NiAs-type BiPt was studied in DFT-r2SCAN, where its computed band gap equals 0.00 eV. Experiment gives it a band gap of 0 eV (B8_1, a metal, no gap).
Within DFT-r2SCAN, the (201) surface of CoSn (P213) is found to have a surface energy of 0.91 J/m2.
Within DFT-r2SCAN, the (10-10) surface of RuRh (P-6m2) is found to have a surface energy of 2.78 J/m2.
Within DFT-r2SCAN, the (213̄0) face of GaScO₃ (#185) is found to have a surface energy of 1.29 J/m2.
Within HSE06 fit to orders, MoV₃O₆ (#146) (transition: Néel) is found to have a Curie-Weiss temperature by the fit to orders in HSE06 of -529 K.
ReTeS (#216) was studied in r2SCAN+rVV10, where its shear modulus equals 51 GPa and its Young's modulus equals 128 GPa.
The (041) face of PbNi₂Sc₂ (#65) (nonmagnetic calculation) was studied in DFT-r2SCAN, where its work function equals 3.85 eV.
The (100) face of CdSb₂ (#98) was studied in DFT-r2SCAN, where its surface energy equals 0.40 J/m2.
Sc₂BaF₈ (#5) was studied in DFT-r2SCAN, where its bulk modulus equals 48 GPa.
AgPbF6 (P-1) was studied in DFT-HSE06, where its computed least direct gap equals 2.82 eV.
HgGa2Se3 (P21/m) was studied in DFT-HSE06, where its computed band gap equals 1.90 eV.
AlGa₂AsS₃ (#8) was studied in r2SCAN+rVV10, where its formation energy equals -0.81 eV/atom.